First-principles data

[GFN1-xTB (tight binding)] AlB₃N₄ (#25), external pressure of 1 GPa: V/N = 10.7 Å³ per atom